2H-CuFeO2 (P63/mmc) by HSE06 → theoretical direct band gap 1.97 eV
Bi(SeO3)Cl (Pnma, orthorhombic) by HSE06 → theoretical direct band gap 5.11 eV, theoretical electronic band gap Eg with SOC included 4.06 eV, theoretical minimum direct band gap with spin-orbit coupling 4.12 eV
calcium iodide (P-3m1, trigonal) by GW (G0W0 from r2SCAN) → theoretical direct band gap 6.65 eV, VBM quasiparticle weight Z 0.81, quasiparticle weight at the conduction band minimum 0.82, theoretical electronic band gap Eg with SOC included 5.82 eV, theoretical minimum direct band gap with spin-orbit coupling 6.37 eV; vs experiment: band gap = 6.0 eV
Pb2NiPuO8 (Cmmm) by HSE06 → theoretical direct band gap 2.65 eV
KRaSiO3(OH) (P21, monoclinic) by HSE06 → theoretical direct band gap 5.39 eV, theoretical electronic band gap Eg with SOC included 5.33 eV, theoretical minimum direct band gap with spin-orbit coupling 5.35 eV
ZnInMoF6 (P312, trigonal) by HSE06 → theoretical direct band gap 4.05 eV
chromium dinitride (P-6m2, hexagonal) by HSE06 → theoretical direct band gap 0.97 eV, theoretical electronic band gap Eg with SOC included 0.49 eV
MnTi2O5 (C2/c, monoclinic) by r2SCAN+U → theoretical direct band gap 1.77 eV
TlIn2AcI6 (R3, rhombohedral) by r2SCAN+rVV10 → theoretical direct band gap 3.01 eV, theoretical electronic band gap Eg with SOC included 2.51 eV
YCrI6 (C2, monoclinic) by HSE06 → theoretical direct band gap 2.11 eV, theoretical electronic band gap Eg with SOC included 1.65 eV
K2AlH4F (P4/mmm, tetragonal) by HSE06 → theoretical direct band gap 3.72 eV, theoretical electronic band gap Eg with SOC included 3.09 eV
KAgSeCl6 (P312) by HSE06 → theoretical direct band gap 3.19 eV, theoretical electronic band gap Eg with SOC included 3.00 eV, theoretical minimum direct band gap with spin-orbit coupling 3.02 eV
BaSr2TiO5 (Immm, orthorhombic) by HSE06 → theoretical direct band gap 4.31 eV, theoretical electronic band gap Eg with SOC included 4.31 eV
C11H17NO5 (P21) by HSE06 → theoretical direct band gap 5.13 eV, theoretical electronic band gap Eg with SOC included 5.12 eV
Li2In2Te3Se (C2, monoclinic) by HSE06 → theoretical direct band gap 2.25 eV, theoretical electronic band gap Eg with SOC included 2.04 eV, theoretical minimum direct band gap with spin-orbit coupling 2.04 eV
Ba3Mn2O6 (I4/mmm, tetragonal) by HSE06 → theoretical direct band gap 0.62 eV
ZrGeTe3Se (Cmc21, orthorhombic) by HSE06 → theoretical direct band gap 1.07 eV, theoretical electronic band gap Eg with SOC included 0.85 eV, theoretical minimum direct band gap with spin-orbit coupling 0.99 eV
Na2Mn2Br7 (C2/m, monoclinic) by HSE06 → theoretical direct band gap 0.90 eV
AgPdInF6 (P42nm) by HSE06 → theoretical direct band gap 2.95 eV
Mg2CoI6 (P-31m) by HSE06 → theoretical direct band gap 2.93 eV, theoretical electronic band gap Eg with SOC included 2.62 eV
K2MgZnP2 (Ibam, orthorhombic) by HSE06 → theoretical direct band gap 2.10 eV, theoretical electronic band gap Eg with SOC included 2.04 eV
TlCrMo2O8 (Pnma, orthorhombic) by HSE06 → theoretical direct band gap 4.25 eV, theoretical electronic band gap Eg with SOC included 4.24 eV
NiNb3(PO4)6 (P1, triclinic) by HSE06 → theoretical direct band gap 2.06 eV
C14H14N4O3 (P-1, triclinic) by HSE06 → theoretical direct band gap 2.27 eV, theoretical electronic band gap Eg with SOC included 2.20 eV